Calculated properties

According to LDA, ordered Zr0.5Ti0.5GeSi (C2, monoclinic) (remark: doubtful: it includes the strain energy of another functional's geometry) has a formation energy of -0.57 eV per atom.
According to PET-OMat-S+D3(BJ) (machine-learned potential), KInTe2 (I4/mcm, tetragonal) has a formation energy of -0.71 eV per atom.
At the optB88-vdW level, ordered Sc0.75Al0.25N (R-3m, rhombohedral) (remark: doubtful: it includes the strain energy of another functional's geometry) shows a formation energy of -1.98 eV per atom.
According to PBEsol, PtPdSi2 (Pmc2_1, orthorhombic) has a formation energy of -0.68 eV per atom.